Calculated properties

We ran r2SCAN+rVV10 on an antiparallel bilayer of WSe2 sliding from AbA BaB to AbA CbC stacking (sites lettered from the bottom, anions in capitals) (remark: not checked against measurements) and found that its E$_{b}$ per unit area between layers stacked AbA BaB is 21.91 meV/Å², its activation barrier E$_{a}$ for lateral sliding from the AbA BaB stacking order is 26.30 meV per unit cell, its interlayer sliding barrier per unit area starting from the AbA BaB configuration is 2.783 meV/Å², its energy barrier for sliding out of the AbA CbC configuration is 3.48 meV per unit cell and its maximum lateral restoring force per unit area for interlayer sliding out of AbA BaB stacking is 572 MPa.

We ran r2SCAN+rVV10 on a 5-layer stack of WS2 in AbA CaC AbA CaC AcA stacking (stacking written from the bottom layer up, anion sites capitalized) (remark: not checked against measurements) and found that its areal binding energy per interlayer interface is 22.42 meV/Å², its out-of-plane potential difference (top minus bottom, in vacuum) is 54.2 mV and its 2D polarization P$_{z}$ (+z upward, normal to the layers) is 0.480 pC/m.

When a bilayer of MoSSe (S-Mo-Se from the bottom) on WSe2 sliding from AbA BcB to AbA CaC stacking (sites labeled bottom to top, uppercase for anions and lowercase for cations, strained to the same lattice parameter) is calculated with rev-vdW-DF2 (remark: not checked against measurements; sensitive to the choice of valence shells), the interlayer binding energy (in AbA BcB stacking) is 23.23 meV/Å², the sliding barrier (out of AbA BcB stacking) is 22.06 meV per unit cell, the sliding barrier per area (out of AbA BcB stacking) is 2.393 meV/Å², the activation barrier E$_{a}$ for lateral sliding from the AbA CaC stacking order is 13.17 meV per unit cell and the peak interlayer shear stress (out of AbA BcB stacking) is 607 MPa.

When a 5-layer stack of BN in Ab Ca Bc Ca Ac stacking (sites lettered from the bottom, anions in capitals) is calculated with DFT-LDA (remark: not checked against measurements; the LDA lacks long-range dispersion), the areal binding energy per interlayer interface is 10.21 meV/Å².

When a 2 QL α-In$_{2}$Se$_{3}$ film (octahedral sides out, tetrahedral sides in) sheared from AcBbA BcCaB to AcBbA CaAbC stacking order (ε$_{biaxial}$ = -1%, registry given bottom first, anions in caps) is calculated with rev-vdW-DF2 (remark: not checked against measurements; a layer's own planes slip at some shifts, so it may keep its form only by symmetry; sensitive to the choice of valence shells), the interlayer binding energy per unit area is 15.80 meV/Å² and the τ$_{max}$ for interlayer sliding is 294 MPa.

We ran DFT-LDA on MoS$_{2}$ (3 layers, stacked AbA CaC AcA) (stacking written from the bottom layer up, anion sites capitalized) (remark: not checked against measurements; the LDA lacks long-range dispersion) and found that its areal binding energy per interlayer interface is 12.82 meV/Å².